{"compound": "Cu₁₁Ba₃", "space_group": "Immm, No. 71", "method": "r²SCAN", "mean Bader basin volume (Ba) [Å³]": 27.0, "mean Bader basin volume (Cu) [Å³]": 17.3}